DFT results

ordered Ga0.4Al0.6As0.8P0.2 (space group R3m)
functional: SevenNet-0 (machine-learned potential)
remark: without LO-TO splitting
top zone-centre optical mode: 392 cm⁻¹